First-principles data

1. MgCoGeO4 (Imma): r2SCAN+U field gradient Vzz (Mg) -0.84 ×10²¹ V/m², field gradient's asymmetry (Mg) 0.09, quadrupole coupling size (Mg) 4.02 MHz, highest NQR line (Mg) 1.20 MHz, field gradient Vzz (Co) -12.0 ×10²¹ V/m², field gradient's asymmetry (Co) 0.38
2. NbRuPdPt (Pmmm, No. 47): DFT (r2SCAN) nearest neighbours (Nb–Ru) 2.73 Å, nearest neighbours (Pd–Pt) 2.73 Å